Computed values

Compound & Case & Method & Quadrupole coupling eQVzz/h of ¹⁴N [MHz] & Net spin on the atom (in its Voronoi cell) [electrons] \\
\hline
AlN & zirconium-for-aluminum substitution (Zr$_\text{Al}$), charge -1, spin 1, about C3v symmetry, nucleus: N with 3 Al at 1.85 Å and 1 Zr at 2.34 Å, 2.34 Å from the atom with the most spin & r2SCAN on HSE06 geometries & -0.10 & 0.061 \\